Q: What does r2SCAN+rVV10 give for orthorhombic BrCuHgSe [Pmma, #51]?
A: The elastic stiffness C44 is 9.8 GPa, the elastic stiffness C55 is 11.9 GPa and the elastic stiffness C66 is 15.4 GPa.

Q: What does r²SCAN give for orthorhombic Ca₂CuNi₂ [Immm, #71]?
A: The elastic stiffness C44 is 26.6 GPa, the elastic stiffness C55 is 23.6 GPa and the elastic stiffness C66 is 51.1 GPa.

Task: estimate the r2SCAN+rVV10 result for orthorhombic Au₂BaSiTe₄ [I222, #23].
Answer: elastic stiffness C44 4.6 GPa, elastic stiffness C55 12.9 GPa and elastic stiffness C66 17.2 GPa

Task: estimate the r²SCAN result for orthorhombic B₄Ir₅Y₂ [Fmmm, #69].
Answer: elastic stiffness C11 475 GPa, elastic stiffness C12 117 GPa, elastic stiffness C13 125 GPa, elastic stiffness C22 358 GPa, elastic stiffness C23 164 GPa and elastic stiffness C33 450 GPa

Q: What does r2SCAN+rVV10 give for orthorhombic niobium trisulphide [Cmcm, #63] (remark: elastically unstable)?
A: The elastic stiffness C11 is 199 GPa, the elastic stiffness C12 is 17.7 GPa, the elastic stiffness C13 is 28.7 GPa, the elastic stiffness C22 is 59.5 GPa, the elastic stiffness C23 is 19.0 GPa and the elastic stiffness C33 is 202 GPa.

Q: What does r2SCAN+rVV10 give for rhombohedral GaLaTe₂ [R3̄m, #166]?
A: The elastic stiffness C11 is 57.1 GPa, the elastic stiffness C12 is 14.2 GPa, the elastic stiffness C13 is 24.2 GPa, the elastic stiffness C33 is 50.9 GPa, the elastic stiffness C44 is 31.1 GPa and the elastic stiffness C14 is 13.3 GPa.

Task: estimate the r²SCAN result for orthorhombic samarium scandium oxide [Pnma, #62].
Answer: elastic stiffness C11 314 GPa, elastic stiffness C12 122 GPa, elastic stiffness C13 132 GPa, elastic stiffness C22 257 GPa, elastic stiffness C23 115 GPa and elastic stiffness C33 298 GPa

Q: What does r²SCAN give for cubic AlFe₂Si [Pm3̄m, #221]?
A: The elastic stiffness C11 is 388 GPa, the elastic stiffness C12 is 158 GPa and the elastic stiffness C44 is 161 GPa.

Task: estimate the r²SCAN result for Gd2B3C2 [Cmmm].
Answer: elastic stiffness C11 269 GPa, elastic stiffness C12 7.0 GPa, elastic stiffness C13 104 GPa, elastic stiffness C22 566 GPa, elastic stiffness C23 27.0 GPa and elastic stiffness C33 264 GPa

Task: estimate the r²SCAN result for orthorhombic Au₅Mg₆ [Immm, #71].
Answer: elastic stiffness C44 38.4 GPa, elastic stiffness C55 19.1 GPa and elastic stiffness C66 42.7 GPa

Task: estimate the r²SCAN result for monoclinic AgCu₃F₉ [P2₁/m, #11].
Answer: elastic stiffness C44 25.3 GPa, elastic stiffness C55 47.9 GPa, elastic stiffness C66 30.9 GPa, elastic stiffness C15 -12.2 GPa, elastic stiffness C25 -3.5 GPa and elastic stiffness C35 -5.0 GPa

Q: What does r²SCAN give for monoclinic Gd₁₁O₂₄Y₅ [C2, #5]?
A: The elastic stiffness C11 is 228 GPa, the elastic stiffness C12 is 109 GPa, the elastic stiffness C13 is 92.0 GPa, the elastic stiffness C22 is 210 GPa, the elastic stiffness C23 is 110 GPa and the elastic stiffness C33 is 229 GPa.